DFT results

MACE-MPA-0 (machine-learned potential) run on Sn2ZrO4 (P42/mbc) finished: bulk modulus K = 52 GPa
CAM-B3LYP run on cubic KBaAs (F-43m), on the lattice of KBaSb finished: bulk modulus K = 12 GPa
DFT (PBEsol) run on cubic ordered GaAs0.75P0.25 (P-43m) finished: bulk modulus K = 73 GPa
PET-MAD-S 1.6 (machine-learned potential) run on trigonal LuCuMgAs2 (P3m1) finished: bulk modulus K = 66 GPa
EAM (force field) run on rhombohedral Pt5Ag3 (R-3m) finished: bulk modulus K = 233 GPa
DFT-LDA run on rhombohedral Sc2S2Se (R-3m) finished: bulk modulus K = 43 GPa
SevenNet-l3i5+D3(BJ) (machine-learned potential) run on monoclinic Cd4HfSiO8 (P2/m) finished: bulk modulus K = 155 GPa
EAM (force field) run on monoclinic Pd6Co (C2/m) finished: bulk modulus K = 202 GPa